Calculated properties

Within r2SCAN+rVV10, VO(OH) (P2₁/c) is found to have a calculated band gap Eg of 0.00 eV.

Measurements on Li2CO3 (C2/c) find a formation enthalpy of -1215.9 kJ/mol (298 K). Li₂CO₃ (P6₃/mcm) was studied in r2SCAN0, where its E_form equals -2.01 eV per atom.

Experiment gives KGdO2 (R-3m) a density of 5.65 g/cm³ (α-NaFeO2 type, powder, directly measured, not X-ray density). Within PBE, KGdO₂ (R-3m) is found to have a D_calc of 5.57 g cm⁻³, an energy above the convex hull of competing phases of -140 meV per atom and a cohesive energy Ec of 5.38 eV per atom.

Within PBEsol, SnIrS (P2₁/c) is found to have an E_form of -0.50 eV per atom.

TcMn₂ (Cmcm) was studied in r2SCAN, where its D_calc equals 8.22 g cm⁻³, its cohesive energy Ec equals 4.24 eV per atom and its density of states at the Fermi level equals 0.606 per eV per atom.

Ti₅Cu₇B₈ (Pmmm) was studied in PBE, where its total magnetic moment per atom equals 0.00 Bohr magnetons per atom.

Ca3WO6 (P21/c) was studied in HSE06, where its calculated Eg (direct) equals 4.91 eV.

Within r2SCAN, Gd₂PdSe₄ (I-42d) is found to have an average volume per atom of 27.5 Å³ per atom.